Calculated properties

CaV₄O₉ (P4/n, no. 85)
functional: r2SCAN+U
remark: without scattering by spins
lattice thermal conductivity along a at 300 K by the Boltzmann equation in r2SCAN+U: 10.35 W/(m K)
lattice thermal conductivity along b at 300 K by the Boltzmann equation in r2SCAN+U: 10.35 W/(m K)
lattice thermal conductivity along c at 300 K by the Boltzmann equation in r2SCAN+U: 4.38 W/(m K)
lattice thermal conductivity in its best direction at 300 K by the Boltzmann equation in r2SCAN+U: 10.35 W/(m K)
mean lattice thermal conductivity with one isotope of each element at 300 K by the Boltzmann equation in r2SCAN+U: 8.42 W/(m K)

LiVSiO₄ (Cmcm, no. 63)
functional: r2SCAN+U
remark: without scattering by spins
lattice thermal conductivity along a at 300 K by the Boltzmann equation in r2SCAN+U: 17.90 W/(m K)
lattice thermal conductivity along b at 300 K by the Boltzmann equation in r2SCAN+U: 18.92 W/(m K)
lattice thermal conductivity along c at 300 K by the Boltzmann equation in r2SCAN+U: 18.25 W/(m K)
lattice thermal conductivity in its best direction at 300 K by the Boltzmann equation in r2SCAN+U: 18.92 W/(m K)
mean lattice thermal conductivity with one isotope of each element at 300 K by the Boltzmann equation in r2SCAN+U: 18.45 W/(m K)

MgCoTi(AsO₄)₃ (R3c, no. 161)
functional: r2SCAN+U
remark: without scattering by spins
lattice thermal conductivity along a at 300 K by the Boltzmann equation in r2SCAN+U: 2.35 W/(m K)
lattice thermal conductivity along b at 300 K by the Boltzmann equation in r2SCAN+U: 2.35 W/(m K)
lattice thermal conductivity along c at 300 K by the Boltzmann equation in r2SCAN+U: 2.47 W/(m K)
lattice thermal conductivity in its best direction at 300 K by the Boltzmann equation in r2SCAN+U: 2.47 W/(m K)
mean lattice thermal conductivity with one isotope of each element at 300 K by the Boltzmann equation in r2SCAN+U: 2.39 W/(m K)

ZrVO₄ (P2/c, no. 13)
functional: r2SCAN+U
remark: without scattering by spins
lattice thermal conductivity along a at 300 K by the Boltzmann equation in r2SCAN+U: 9.54 W/(m K)
lattice thermal conductivity along b at 300 K by the Boltzmann equation in r2SCAN+U: 6.12 W/(m K)
lattice thermal conductivity along c at 300 K by the Boltzmann equation in r2SCAN+U: 10.36 W/(m K)
lattice thermal conductivity in its best direction at 300 K by the Boltzmann equation in r2SCAN+U: 10.66 W/(m K)
mean lattice thermal conductivity with one isotope of each element at 300 K by the Boltzmann equation in r2SCAN+U: 8.78 W/(m K)

MoO(PO₄) (Cc, no. 9)
functional: r2SCAN+U
remark: without scattering by spins
lattice thermal conductivity along a at 300 K by the Boltzmann equation in r2SCAN+U: 6.99 W/(m K)
lattice thermal conductivity along b at 300 K by the Boltzmann equation in r2SCAN+U: 3.30 W/(m K)
lattice thermal conductivity along c at 300 K by the Boltzmann equation in r2SCAN+U: 6.11 W/(m K)
lattice thermal conductivity in its best direction at 300 K by the Boltzmann equation in r2SCAN+U: 7.27 W/(m K)
mean lattice thermal conductivity with one isotope of each element at 300 K by the Boltzmann equation in r2SCAN+U: 5.15 W/(m K)

majindeite (Mg₂Mo₃O₈)
functional: r2SCAN+U
lattice thermal conductivity along a at 300 K by the Boltzmann equation in r2SCAN+U: 22.81 W/(m K)
lattice thermal conductivity along b at 300 K by the Boltzmann equation in r2SCAN+U: 22.81 W/(m K)
lattice thermal conductivity along c at 300 K by the Boltzmann equation in r2SCAN+U: 12.02 W/(m K)
lattice thermal conductivity in its best direction at 300 K by the Boltzmann equation in r2SCAN+U: 22.81 W/(m K)
free path beyond which half of the heat is carried at 300 K by the Boltzmann equation in r2SCAN+U: 77.7 nm
mean lattice thermal conductivity with one isotope of each element at 300 K by the Boltzmann equation in r2SCAN+U: 20.28 W/(m K)

Mg₄VO₅ (I4/m, no. 87)
functional: r2SCAN+U
remark: without scattering by spins
lattice thermal conductivity along a at 300 K by the Boltzmann equation in r2SCAN+U: 33.17 W/(m K)
lattice thermal conductivity along b at 300 K by the Boltzmann equation in r2SCAN+U: 33.17 W/(m K)
lattice thermal conductivity along c at 300 K by the Boltzmann equation in r2SCAN+U: 34.45 W/(m K)
lattice thermal conductivity in its best direction at 300 K by the Boltzmann equation in r2SCAN+U: 34.45 W/(m K)
mean lattice thermal conductivity with one isotope of each element at 300 K by the Boltzmann equation in r2SCAN+U: 35.35 W/(m K)

CoTi₂O₂(PO₄)₂ (P2₁/c, no. 14)
functional: r2SCAN+U
remark: without scattering by spins
lattice thermal conductivity along a at 300 K by the Boltzmann equation in r2SCAN+U: 5.11 W/(m K)
lattice thermal conductivity along b at 300 K by the Boltzmann equation in r2SCAN+U: 4.18 W/(m K)
lattice thermal conductivity along c at 300 K by the Boltzmann equation in r2SCAN+U: 4.55 W/(m K)
lattice thermal conductivity in its best direction at 300 K by the Boltzmann equation in r2SCAN+U: 5.53 W/(m K)
mean lattice thermal conductivity with one isotope of each element at 300 K by the Boltzmann equation in r2SCAN+U: 4.75 W/(m K)

Mg₈Mn₃O₁₁ (R3̄m, no. 166)
functional: r2SCAN+U
remark: without scattering by spins
lattice thermal conductivity along a at 300 K by the Boltzmann equation in r2SCAN+U: 14.12 W/(m K)
lattice thermal conductivity along b at 300 K by the Boltzmann equation in r2SCAN+U: 14.12 W/(m K)
lattice thermal conductivity along c at 300 K by the Boltzmann equation in r2SCAN+U: 8.77 W/(m K)
lattice thermal conductivity in its best direction at 300 K by the Boltzmann equation in r2SCAN+U: 14.12 W/(m K)
mean lattice thermal conductivity with one isotope of each element at 300 K by the Boltzmann equation in r2SCAN+U: 12.82 W/(m K)

CuTi₂O₂(PO₄)₂ (P2₁/c, no. 14)
functional: r2SCAN+U
remark: without scattering by spins
lattice thermal conductivity along a at 300 K by the Boltzmann equation in r2SCAN+U: 3.47 W/(m K)
lattice thermal conductivity along b at 300 K by the Boltzmann equation in r2SCAN+U: 3.74 W/(m K)
lattice thermal conductivity along c at 300 K by the Boltzmann equation in r2SCAN+U: 3.31 W/(m K)
lattice thermal conductivity in its best direction at 300 K by the Boltzmann equation in r2SCAN+U: 4.00 W/(m K)
mean lattice thermal conductivity with one isotope of each element at 300 K by the Boltzmann equation in r2SCAN+U: 3.65 W/(m K)

Nb₄VO₁₂ (P1, no. 1)
functional: r2SCAN+U
remark: without scattering by spins
lattice thermal conductivity along a at 300 K by the Boltzmann equation in r2SCAN+U: 3.98 W/(m K)
lattice thermal conductivity along b at 300 K by the Boltzmann equation in r2SCAN+U: 3.88 W/(m K)
lattice thermal conductivity along c at 300 K by the Boltzmann equation in r2SCAN+U: 3.07 W/(m K)
lattice thermal conductivity in its best direction at 300 K by the Boltzmann equation in r2SCAN+U: 4.05 W/(m K)
mean lattice thermal conductivity with one isotope of each element at 300 K by the Boltzmann equation in r2SCAN+U: 3.63 W/(m K)

MgV₂(AsO₄)₂F₂ (P1, no. 1)
functional: r2SCAN+U
remark: without scattering by spins
lattice thermal conductivity along a at 300 K by the Boltzmann equation in r2SCAN+U: 2.25 W/(m K)
lattice thermal conductivity along b at 300 K by the Boltzmann equation in r2SCAN+U: 1.90 W/(m K)
lattice thermal conductivity along c at 300 K by the Boltzmann equation in r2SCAN+U: 2.12 W/(m K)
lattice thermal conductivity in its best direction at 300 K by the Boltzmann equation in r2SCAN+U: 2.25 W/(m K)
mean lattice thermal conductivity with one isotope of each element at 300 K by the Boltzmann equation in r2SCAN+U: 2.03 W/(m K)